Calculated properties

[HSE06, on the structure from r2SCAN+U, of the electrons alone, at long wavelengths] TiVO3 [R3c]: refraction index = 3.076, Δn = 0.063
[r2SCAN] Zr7TaN8 [P-6m2]: cell volume per atom = 12 Å³ per atom
[r2SCAN] BaPbTiNbO6 [F-43m], (210) surface: surface energy γ = 1.1 J/m2
[r2SCAN with the gap of HSE06, with independent particles] InCl [Cmcm]: film k at 193 nm = 1.77, n (film, λ = 193 nm) = 1.48
[HSE06] Mg2SnSe4 [Cmmm], temperature: 300: κ_ph at 300 K along the most thermally conductive direction, from the BTE at the HSE06 level = 4.21 W/m-K, Tr(κ_L)/3 of the isotope-pure crystal at 300 K from the phonon Boltzmann equation with HSE06 = 2.67 W/m-K, four-phonon scattering fraction for heat-carrying phonons at 300 K (BTE, HSE06) = 6.1 %, phonon mean-free-path at a normalised accumulated thermal conductivity of 0.5 at 300 K (Peierls–Boltzmann equation, HSE06) = 14.0 nm, HSE06 lattice thermal conductivity in the a direction at 300 K from the phonon BTE = 1.77 W/m-K, HSE06 phonon thermal conductivity in the b direction at 300 K from Boltzmann transport theory = 1.91 W/m-K
[r2SCAN+rVV10] Zn2Sn2Sb3As [C2]: density ρ = 5.70 g cm⁻³, energy relative to competing phases = 11 meV per atom, cohesive energy E_c = 2.83 eV per atom
[r2SCAN+rVV10] RbLaIn4I8 [P1]: bulk elastic modulus = 16 GPa
[r2SCAN+U] orthorhombic perovskite SmFeO3 (remark: 4f moments left out): largest atomic magnetic moment = 3.93 μ_B, saturation magnetization = 0.00 T, lowest energy among non-FM spin configurations, referenced to FM = -218 meV per magnetic atom; vs experimental value: saturation magnetisation = 0.00839 T (orthorhombically distorted perovskite)